compound  symmetry  theory  result
NiO6Ra2W  #225  r²SCAN+U shifted to the HSE06 gap  long-wavelength refractive index 2.17; electronic dielectric constant 4.73; refractive index n (λ = 589 nm) 2.24; Abbe number 26; direct optical absorption onset E_onset at 1 μm⁻¹ 4.70 eV; theoretical absorption onset relative to the band gap 0.21 eV
MnSe6Tl2V2  #12  r²SCAN+rVV10  theoretical E_g^SOC 0.00 eV
Hf4SiC2S  P-6m2  DFT (r2SCAN)  theoretical E_g^SOC 0.00 eV
Ba3MoO9Sn2  #12  r²SCAN+U  stiffness coefficient c11 282 GPa; stiffness coefficient c12 93.9 GPa; stiffness coefficient c13 107 GPa; stiffness coefficient c22 305 GPa; stiffness coefficient c23 97.0 GPa; stiffness coefficient c33 288 GPa